Crystal; Space group; System; Functional; Remark; ²⁹Si a_iso [MHz]; ²⁹Si anisotropic hyperfine parameter b (with A∥ = a + 2b) [MHz]
4H-SiC; P63mc; complex of fluorine on the carbon site and magnesium on the silicon site, 4H polytype, charge 0, spin 1/2, on the hexagonal site of C and the quasi-cubic site of Si, about C1 symmetry, nucleus: Si with 4 C at 1.87 to 1.89 Å, 2.92 Å from the atom with the most spin; r²SCAN on HSE06 geometries; "this charge is never the stable one; the isotropic part lacks core polarization"; -30.4; -2.62
diamond cubic Si; Fd-3m; complex of a gold substitutional and an indium substitutional, charge -1, spin 1/2, about Cs symmetry, nucleus: Si with 4 Si at 2.36 Å, 3.82 Å from the atom with the most spin, mean of 2 alike; DD-PBE0 on HSE06 geometries; the isotropic part lacks core polarization; -21.5; -3.80